Calculated properties

With r2SCAN meta-GGA, we obtain for germanium substituting for aluminum at the Σ5 (310)[001] symmetric tilt grain boundary in θ-CuAl2 (substituting on the most open Al site, one solute atom per 0.91 nm²) (remark: not checked against measurements) an impurity segregation energy with respect to a substitutional lattice site in bulk CuAl2 (negative if bound) of -0.05 eV.